Computed values

| Crystal | Symmetry | System | Functional | Remark | Result |
|---|---|---|---|---|---|
| β-phase Si$_3$N$_4$ (0001) surface with areal densities of 6.0 NH$_2$/nm² and 6.0 NH/nm² | - | band of the bend of NH bonded to two Si (the lower in wavenumber of 2 such; 2 modes per cell) at the reacting site before the step N-H* + MoCl5 → N-MoCl4* + HCl, cell area 1.5 nm² | DFT (PBEsol) | such values missed their lab check in r2SCAN+rVV10 | mean harmonic wavenumber weighted by IR intensity 830 1/cm |
| hydroxylated monoclinic HfO$_2$($\bar{1}$11) slab carrying 2.3 bridging and 2.3 terminal OH groups per square nanometer | - | band of the Hf-Cl stretch of Cl bonded to Hf (mixed with the skeletal bend at Hf bonded to seven O; 2 modes per cell) at the reacting site after the step O-HfCl3* + H2O → O-HfCl2(OH)* + HCl (earlier: HfCl4 binds at O-H and loses Cl as HCl), cell area 1.3 nm² | rev-vdW-DF2 | such values missed their lab check in r2SCAN+rVV10; the product may have lower forms; less sure, as it couples to atoms that were held | mean harmonic wavenumber weighted by IR intensity 347 1/cm |
| Si(111), with one H on each top Si atom | - | band of the Si-H stretch of SiH bonded to three Si (9 modes per cell), 1.2 nm² cell | DFT (PBEsol) | - | mean harmonic wavenumber weighted by IR intensity 2094 1/cm |
| NH$_2$-terminated α-cristobalite SiO$_2$(101) (4.9 NH$_2$/nm²) | - | band of the bend of NH bonded to Hf and Si (one mode per cell) at the reacting site after the step N-H* + HfCl4 → N-HfCl3* + HCl, cell area 1.6 nm² | HSE06-D3(BJ) | such values missed their lab check in r2SCAN+rVV10; one of several forms of this termination; the product may have lower forms | harmonic normal-mode frequency 1137 1/cm |
| bixbyite indium oxide | Ia$\bar{3}$, no. 206 | oxygen–oxygen defect pair (O$_{\mathrm{i}}$–O$_{\mathrm{i}}$), charge 0, C1 symmetry, local vibrational mode: the highest of 2, mainly a stretch of O-O | HSE06 at r2SCAN's lattice | its lab check passed, but had no case like this | mode frequency (harmonic) 1008 1/cm |
| 4H-silicon carbide | - | carbon–hydrogen defect pair (C$_{\mathrm{i}}$–H$_{\mathrm{i}}$), 4H polytype, charge 0, Cs symmetry, local vibrational mode: the highest of 7, mainly a stretch of C-H | PBEsol at r2SCAN's lattice | - | mode frequency (harmonic) 2769 1/cm |
| corundum (alumina) | - | carbon–gallium defect pair (CO–GaAl), charge -2, C1 symmetry, local vibrational mode: the highest of 2 | r2SCAN meta-GGA | its lab check passed, but had no case like this; the structure may be metastable in r2SCAN | mode frequency (harmonic) 1009 1/cm; harmonic wavenumber ν̃ with the defect's carbon-12 atom replaced by carbon-13 976 1/cm |
| clean Si0.25Ge0.75(001)-2×1 | - | band of the antisymmetric Si-H stretch of SiH3 bonded to Si (one mode per cell) at the reacting site after the step SiH4(g) → SiH3* + H* (at the two atoms of one dimer (bare Si and bare Si)), 2.5 nm² cell | r2SCAN+rVV10 | the product may have lower forms | harmonic normal-mode frequency 2211 1/cm; anharmonic wavenumber estimated from a Morse potential 2134 1/cm; harmonic wavenumber with deuterium substituted for hydrogen 1598 1/cm |
| beta-gallium oxide | C2/m, no. 12 | indium–hydrogen defect pair (In$_{\mathrm{Ga}}$–H$_{\mathrm{i}}$), charge +1, at a 6-fold site of Ga, C1 symmetry, local vibrational mode: the highest of 3, mainly a stretch of O-H | RPBE at r2SCAN's lattice | rough, as the stretch pulls hard on its neighbours | harmonic vibrational frequency (80-site supercell, single k-point) 2851 1/cm |
| otherwise H-terminated Ge(110) | - | band of the umbrella of SiH3 bonded to Ge (one mode per cell) at the reacting site before the step SiH3* → SiH* + H2(g) (at two bonded surface atoms (Ge-SiH3 and Ge-H)), cell area 1.4 nm² | rev-vdW-DF2 | - | harmonic normal-mode frequency 827 1/cm |
| gaseous NbBr2 | - | name: niobium dibromide | ωB97X-D3(BJ) | - | harmonic wavenumber of normal mode 1 of 3 in order of increasing frequency 21 1/cm; harmonic wavenumber of normal mode 2 of 3 in order of increasing frequency 230 1/cm; harmonic wavenumber of normal mode 3 of 3 in order of increasing frequency 336 1/cm |
| 2H-tungsten diselenide | P6$_3$/mmc, no. 194 | interstitial hydrogen (H$_{\mathrm{i}}$), 2H polytype, at the measured lattice, charge +1, D3h symmetry, local vibrational mode: the 2nd highest of 2 | DFT (PBEsol) | - | mode frequency (harmonic) 702 1/cm |
| AlN(10$\bar{1}$0) surface with each top-layer Al capped by one NH$_2$ and each top-layer N by one H | - | band of the N-H stretch of weakly hydrogen-bonded NH bonded to three Al (6 modes per cell), cell area 0.9 nm² | rev-vdW-DF2 | - | mean harmonic wavenumber weighted by IR intensity 3178 1/cm |
| hexagonal lanthanum oxide | - | germanium–nitrogen defect pair (GeLa–NO), charge +2, at a 4-fold site of O, C1 symmetry, local vibrational mode: the highest of 3 found about its light atoms, an asymmetric O-N-Ge stretch | RPBE at r2SCAN's lattice | its lab check passed, but had no case like this; further local modes may be missing | mode frequency (harmonic) 769 1/cm |